| compound | symmetry | case | method | result |
|---|---|---|---|---|
| CMoNRu | P-6m2, no. 187 | - | PBEsol | lattice parameter a 2.867 Å; unit-cell edge length c 11.09 Å; ρ_calc 9.383 g/cc; mean nearest-neighbor separation 2.132 Å; minimum distance from N to its nearest neighbors 2.115 Å; longest N–neighbour distance in the first coordination sphere 2.215 Å |
| S3SeSn2 | Cm, no. 8 | (100) in-plane biaxial strain of +1.5% | PBEsol+D3(BJ) | theoretical direct gap Eg,dir 0.923 eV |
| FeGe2Mn | P21, no. 4 | -1.6% axial strain in the [100] direction | LDA | theoretical VBM–CBM gap 0.0 eV |
| Ba2VNiO6 | P4/mmm | - | PBE | cell volume per atom 13 A^3/atom |